{"compound": "molybdenum (Mo)", "space_group": "Im3̄m, No. 229", "system": "Cl_Mo-H_i pair, 108-site cell, d_pair = 3.29 Å, 1 host neighbor in common, CN(H–Mo) = 4", "method": "r²SCAN", "change in relaxation volume upon pair formation [Å^3]": -0.2, "largest shift in position of any host atom [Å]": 0.12, "partial charge on chlorine from Bader analysis [e]": -0.79, "closest Cl-Mo contact [Å]": 2.52, "offset Δr(Cl) from the lattice site [Å]": 0.36, "partial charge on hydrogen from Bader analysis [e]": -0.52}
{"compound": "ruthenium metal (Ru)", "space_group": "P6₃/mmc, No. 194", "system": "Mn_Ru-N_i pair, 96-site supercell, pair separation 3.35 Å, 3 common host neighbors, N coordinated by 6 Ru", "method": "r²SCAN", "change in relaxation volume upon pair formation [Å^3]": -0.1, "largest shift in position of any host atom [Å]": 0.12, "partial charge on manganese from Bader analysis [e]": 0.69, "closest Mn-Ru contact [Å]": 2.62, "offset Δr(Mn) from the lattice site [Å]": 0.05, "partial charge on nitrogen from Bader analysis [e]": -1.09}